Calculations on gaseous MoCl4(NMe2) (name: tetrachloro(dimethylamido)molybdenum) with B2GP-PLYP-D3(BJ)//ωB97X-D3(BJ) (remark: not checked against measurements; spin-contaminated) yield a vertical ionization energy of 7.89 eV, an adiabatic ionization energy of 7.77 eV, a vertical electron affinity of 3.30 eV, an adiabatic electron affinity of 3.57 eV and an anion vertical detachment energy of 3.84 eV.
Calculations on gaseous GeHI3 (name: triiodogermane) with B2GP-PLYP-D3(BJ)//ωB97X-D3(BJ) yield a vertical ionization energy of 9.45 eV.
With B2GP-PLYP-D3(BJ)//ωB97X-D3(BJ), we obtain for gaseous BCl (name: boron monochloride) a vertical ionization energy of 9.96 eV and an adiabatic ionization energy of 9.74 eV.
Calculations on gaseous HfHCl (name: chlorohydridohafnium) with CCSD(T)//ωB97X-D3(BJ) (remark: not checked against measurements) yield a vertical ionization energy of 7.66 eV, an adiabatic ionization energy of 7.27 eV, a vertical electron affinity of 0.82 eV, an adiabatic electron affinity of 1.03 eV and an anion vertical detachment energy of 1.22 eV.
Calculations on gaseous MgEt2 (name: diethylmagnesium) with B2GP-PLYP-D3(BJ)//ωB97X-D3(BJ) (remark: not checked against measurements) yield a vertical ionization energy of 7.94 eV, an adiabatic ionization energy of 7.48 eV, an adiabatic electron affinity of 0.11 eV and an anion vertical detachment energy of 0.53 eV.
Calculations on gaseous OMCTS (name: octamethylcyclotetrasiloxane) with ωB97M-V//ωB97X-D3(BJ) yield a vertical ionization energy of 9.90 eV and an adiabatic ionization energy of 8.98 eV.
Calculations on gaseous Rh(acac)(CO) (name: (acetylacetonato)(carbonyl)rhodium) with ωB97M-V//ωB97X-D3(BJ) (remark: not checked against measurements) yield a vertical ionization energy of 7.68 eV, an adiabatic ionization energy of 7.45 eV, a vertical electron affinity of 0.88 eV and an adiabatic electron affinity of 1.44 eV.
Calculations on gaseous TeMe(SiH3) (name: methyl(silyl)tellurium) with r2SCAN-D4//ωB97X-D3(BJ) (remark: not checked against measurements) yield a vertical ionization energy of 8.10 eV, an adiabatic ionization energy of 7.94 eV, an adiabatic electron affinity (the anion is in loosely held pieces) of 0.43 eV and an anion vertical detachment energy (the anion is in loosely held pieces) of 2.35 eV.
With B2GP-PLYP-D3(BJ)//ωB97X-D3(BJ), we obtain for gaseous Ru(iPrCp)2 (name: bis(isopropylcyclopentadienyl)ruthenium) a vertical ionization energy of 7.20 eV.
Calculations on gaseous GeCl(NMe2) (name: chloro(dimethylamido)germanium) with B2GP-PLYP-D3(BJ)//ωB97X-D3(BJ) (remark: not checked against measurements) yield a vertical ionization energy of 9.02 eV, an adiabatic ionization energy of 8.41 eV, a vertical electron affinity of 0.07 eV, an adiabatic electron affinity of 0.50 eV and an anion vertical detachment energy of 1.33 eV.
With B2GP-PLYP-D3(BJ)//ωB97X-D3(BJ), we obtain for gaseous Ru(PF3)3 (name: tris(trifluorophosphine)ruthenium) (remark: not checked against measurements; a ground state's spin is unsure) a vertical ionization energy of 8.80 eV, an adiabatic ionization energy of 7.66 eV, a vertical electron affinity of 2.06 eV and an adiabatic electron affinity of 2.65 eV.
With ωB97M-V//ωB97X-D3(BJ), we obtain for gaseous Rh(MeCp)(C2H4) (name: (ethylene)(methylcyclopentadienyl)rhodium) (remark: not checked against measurements) a vertical ionization energy of 6.83 eV, an adiabatic ionization energy of 6.47 eV, a vertical electron affinity of 0.49 eV, an adiabatic electron affinity of 0.96 eV and an anion vertical detachment energy of 1.32 eV.